Sn3Ge3S2Se2Te2 (Pmm2) (1:1 superlattice) was studied in GGA-PBEsol, where its enthalpy of formation equals -0.25 eV/atom.

Hf2TeSe (Pmc21) was studied in LAK (remark: doubtful: it includes the strain energy of another functional's geometry), where its enthalpy of formation equals -0.74 eV/atom.

Cr3Ge (P63/mmc) was studied in SCAN (remark: doubtful: it includes the strain energy of another functional's geometry), where its enthalpy of formation equals 0.02 eV/atom.

Within HSE, BaC2 (C2/m) is found to have an enthalpy of formation of -0.02 eV/atom. Experiment gives BaC2 (I4/mmm) a formation enthalpy of -17.7 kcal/mol (298 K).

Within N12, Ni2MnHf2 (Immm) (remark: doubtful: it relaxed to a cell whose proportions differ from the given one's by over 8%) is found to have an enthalpy of formation of -0.29 eV/atom.

Sn2Pd5Ag5 (Pmmm) (1:1 superlattice) was studied in SevenNet-l3i5 (machine-learned potential), where its enthalpy of formation equals -0.22 eV/atom.

CdAg2AuSc4 (R-3m) was studied in AM05 (remark: doubtful: it includes the strain energy of another functional's geometry), where its enthalpy of formation equals -0.43 eV/atom.

Within r²SCAN, Bi2Yb4O (I4/mmm) (remark: doubtful: it includes the strain energy of another functional's geometry) is found to have an enthalpy of formation of -1.96 eV/atom.

Within PET-OMat-S (machine-learned potential), Al2ZnCu4Mn (P4/mmm) is found to have an enthalpy of formation of -0.15 eV/atom.

PtPdCoFe3 (P2/m) (1:1 superlattice) was studied in r²SCAN (remark: doubtful: it includes the strain energy of another functional's geometry), where its enthalpy of formation equals -0.16 eV/atom.

Within DFT-LDA, WAs (Pnma) (remark: doubtful: it includes the strain energy of another functional's geometry) is found to have an enthalpy of formation of -0.02 eV/atom.

InCr2Y2 (Cmmm) was studied in HSE, where its enthalpy of formation equals 0.55 eV/atom.

PtAgB (P-6m2) (2:2 superlattice) was studied in AM05 (remark: doubtful: it includes the strain energy of another functional's geometry), where its enthalpy of formation equals 0.24 eV/atom.

Within HSE, WCrB8 (P2/m) (1:1 superlattice) (remark: doubtful: it includes the strain energy of another functional's geometry) is found to have an enthalpy of formation of -0.10 eV/atom.

Within r²SCAN, FeAlLa2O6 (Fm-3m) (1:1 superlattice) (remark: doubtful: it includes the strain energy of another functional's geometry) is found to have an enthalpy of formation of -3.11 eV/atom.

Within DFT-LDA, Ti3Sb (Cmcm) (remark: doubtful: it includes the strain energy of another functional's geometry) is found to have an enthalpy of formation of -0.40 eV/atom.